Calculated properties

With rev-vdW-DF2, we obtain for hexagonal Hf1 Si1 Ti1(10$\bar{1}$0) surface (space group P$\bar{6}$2m) (6.0 Å thick film) an E$_{vac}$ − E$_F$ of 4.01 eV.